{"formula": "monoclinic Ba2ZnGa3", "sg": "Cm", "xc": "r2SCAN", "ħω_p (intraband, unscreened) [eV]": 3.18, "minimum principal-axis bare plasma energy ħω_p,min [eV]": 2.96, "lowest plasmon frequency [eV]": 10.80, "absorptance averaged over the solar spectrum in the opaque limit [%]": 46, "T_vis of a 10 nm film [%]": 18, "hyperbolic window width [eV]": 0.00}
{"formula": "orthorhombic HfNiRhPt", "sg": "Pmmm", "xc": "r2SCAN", "ħω_p (intraband, unscreened) [eV]": 4.20, "minimum principal-axis bare plasma energy ħω_p,min [eV]": 3.74, "lowest plasmon frequency [eV]": 13.83, "absorptance averaged over the solar spectrum in the opaque limit [%]": 46, "T_vis of a 10 nm film [%]": 14, "hyperbolic window width [eV]": 0.00}
{"formula": "tetragonal HfNiIrGa", "sg": "I-4m2", "xc": "r2SCAN", "ħω_p (intraband, unscreened) [eV]": 2.25, "minimum principal-axis bare plasma energy ħω_p,min [eV]": 1.88, "lowest plasmon frequency [eV]": 17.50, "absorptance averaged over the solar spectrum in the opaque limit [%]": 45, "T_vis of a 10 nm film [%]": 16, "hyperbolic window width [eV]": 0.00}
{"formula": "tetragonal Cu2InGeTe4", "sg": "I-42m", "xc": "r2SCAN+rVV10", "ħω_p (intraband, unscreened) [eV]": 2.04, "minimum principal-axis bare plasma energy ħω_p,min [eV]": 1.41, "lowest plasmon frequency [eV]": 0.58, "onset of interband transitions [eV]": 0.62, "width of the transparent window on the high-energy side of the plasmon [eV]": 0.04, "absorptance averaged over the solar spectrum in the opaque limit [%]": 66}
{"formula": "tetragonal TbPd2Si2", "sg": "I4/mmm", "xc": "r2SCAN", "ħω_p (intraband, unscreened) [eV]": 5.59, "minimum principal-axis bare plasma energy ħω_p,min [eV]": 4.78, "−Re(ε)/Im(ε) at a wavelength of 633 nm": 0.47, "absorptance averaged over the solar spectrum in the opaque limit [%]": 39, "T_vis of a 10 nm film [%]": 43, "average imaginary part of the interband relative permittivity (800–2500 nm)": 27}
{"formula": "monoclinic Ag5In", "sg": "C2/m", "xc": "r2SCAN", "ħω_p (intraband, unscreened) [eV]": 8.14, "minimum principal-axis bare plasma energy ħω_p,min [eV]": 7.95, "−Re(ε)/Im(ε) at a wavelength of 633 nm": 2.8, "absorptance averaged over the solar spectrum in the opaque limit [%]": 16, "T_vis of a 10 nm film [%]": 42, "hyperbolic window width [eV]": 0.00}
{"formula": "orthorhombic Ti2Mo", "sg": "Pnma", "xc": "r2SCAN", "ħω_p (intraband, unscreened) [eV]": 2.89, "minimum principal-axis bare plasma energy ħω_p,min [eV]": 2.69, "lowest plasmon frequency [eV]": 10.15, "absorptance averaged over the solar spectrum in the opaque limit [%]": 38, "T_vis of a 10 nm film [%]": 15, "hyperbolic window width [eV]": 0.00}
{"formula": "hexagonal AuCd3", "sg": "P6_3cm", "xc": "r2SCAN", "ħω_p (intraband, unscreened) [eV]": 6.23, "minimum principal-axis bare plasma energy ħω_p,min [eV]": 5.47, "lowest plasmon frequency [eV]": 8.35, "−Re(ε)/Im(ε) at a wavelength of 633 nm": 0.55, "absorptance averaged over the solar spectrum in the opaque limit [%]": 26, "T_vis of a 10 nm film [%]": 12}